Computed values

With HSE, we obtain for Si2BAs [I-42d] a computed min. direct gap of 0.63 eV and a computed band gap including spin-orbit coupling of 0.58 eV. With r²SCAN, we obtain for Pd4Au5 [I4/mmm] a bulk modulus K of 169 GPa. Calculations on the Pb3(BO3)2 (001) surface [C2/m] with band alignment in G0W0 (on r²SCAN's bands) yield a quasiparticle ionisation energy (IE) from G_0W_0 of 6.37 eV and an electron affinity χ of the lowest-energy surface from G_0W_0 of 1.96 eV. Calculations on SrTeS3 [Pna21] with r²SCAN+rVV10 yield a volume per atom of 26.7 A^3/atom. Calculations on Ga35CrN36 [Cm] with r²SCAN yield a volume per atom of 11.4 A^3/atom. Calculations on the (111) surface of YRu2B2 [Fddd] with r²SCAN (remark: on (111), with the saddle 0.78 eV below the gas) yield a r²SCAN barrier height E_b for dissociative chemisorption of gaseous H2O of 0.00 eV. With r²SCAN, we obtain for the Mn3CoSi (201) surface [P2_13] a vacuum work function of 4.38 eV. With r²SCAN+rVV10, we obtain for an interstitial Mn atom in ordered InAs0.875P0.125 [F-43m] a binding energy of a single interstitial Mn atom of -2.13 eV, a relaxation volume Ω_rel of an interstitial manganese atom of 25.7 Å^3 and a M_tot(host cell + one Mn atom) − M_tot(host cell) of 4.59 μ_B. Calculations on Sb on Si's site in moganite (SiO2) [C2/c] with the study of a defect (r²SCAN, against HSE06's band edges) yield a ΔH_f of the defect at E_F = E_VBM + E_g/2 in its most favorable growth limit of 2.49 eV. With r²SCAN, we obtain for Ba2V2O7 [P-1] a shear modulus G of 21 GPa and a modulus of elasticity in tension of 56 GPa. With r²SCAN, we obtain for K2MgSnO4 [I-4] a volume per atom of 16.8 A^3/atom. With r²SCAN, we obtain for the (110) surface of Sc3Se [Pnma] a surface formation energy of 1.11 J m-2. Calculations on the (10-10) surface of K2Ni12As7 [P-6] (no spin) with r²SCAN yield a surface formation energy of 0.53 J m-2. Calculations on Mg4VO5 [C2/m] with r²SCAN+rVV10 (remark: or more) yield an effective hole mass m_h* along the direction of largest mass of 50 m_e. With r²SCAN, we obtain for Cu2MgSnS4 [I-42m] a minimum anti-site pair energy of 0.25 eV. Calculations on Pb8Zr5Ti3O24 [Pm] with DD-RSH-CAM with spin-orbit coupling yield a computed energy band gap of 3.83 eV.